First-principles data

NbS (P-6m2) was studied in DFT (r2SCAN), where its density of states within about 0.2 eV of the Fermi level equals 0.602 states/eV per atom and its mean Fermi velocity equals 5.764 10⁵ m/s.

eta-AuSn4 (Ccce, orthorhombic) ([010] axis strained uniaxially by +1%) was studied in DFT (LDA), where its density of states within about 0.2 eV of the Fermi level equals 0.429 states/eV per atom.

Within SCAN+rVV10, ScTiN (P-6m2) (at 10 GPa) (remark: doubtful: the average over energy may be far from the value at the Fermi level itself, and can even change the other way) is found to have a density of states within about 0.2 eV of the Fermi level of 0.357 states/eV per atom.

Within DFT-PBEsol, ScPtAuCu (Pmmm, orthorhombic) (+2.25% (001) biaxial strain, out-of-plane dimension fixed) is found to have a density of states within about 0.2 eV of the Fermi level of 0.634 states/eV per atom, a mean Fermi velocity of 4.018 10⁵ m/s, an energy relative to the unstrained cell of 14.57 meV/atom and a mean in-plane stress, positive in tension of 7.160 GPa.

Within DFT (r2SCAN), Ir3Au (I4/mmm, tetragonal) (lattice fixed to that of Ir3Rh) is found to have a density of states within about 0.2 eV of the Fermi level of 0.967 states/eV per atom.

Within vdW-DF2, Ba2RuPdZn (Imm2, orthorhombic) is found to have a density of states within about 0.2 eV of the Fermi level of 0.525 states/eV per atom.

ε-W2C (+2% (11-20) biaxial strain, out-of-plane dimension fixed) was studied in DFT (r2SCAN), where its density of states within about 0.2 eV of the Fermi level equals 0.582 states/eV per atom, its energy relative to the unstrained cell equals 24.23 meV/atom and its mean in-plane stress, positive in tension equals 14.90 GPa.

Within hybrid DFT (HSE06), ScRhIn5 (P4/mmm, tetragonal) is found to have a density of states within about 0.2 eV of the Fermi level of 0.248 states/eV per atom.

Within DFT-PBEsol, Cu6Pb (R-3m) is found to have a density of states within about 0.2 eV of the Fermi level of 0.300 states/eV per atom, an elastic constant C11 of 205.9 GPa, an elastic constant C12 of 99.52 GPa, an elastic constant C13 of 80.07 GPa, an elastic constant C33 of 104.2 GPa and an elastic constant C44 of 29.28 GPa.

infinite-layer LaNiO2 was studied in LAK, where its density of states within about 0.2 eV of the Fermi level equals 0.117 states/eV per atom, its spin polarisation near the Fermi level equals 56.35 % and its largest spin moment on one atom equals 1.029 μB.

Within WC, AuPbBi (P3m1, trigonal) (ε_biax = +2% in the (0001) plane) is found to have a density of states within about 0.2 eV of the Fermi level of 0.400 states/eV per atom and a mean Fermi velocity of 7.780 10⁵ m/s.

Ti5Zr (Amm2, orthorhombic) (lattice fixed to that of Ti5Nb) was studied in DFT (r2SCAN), where its density of states within about 0.2 eV of the Fermi level equals 1.230 states/eV per atom.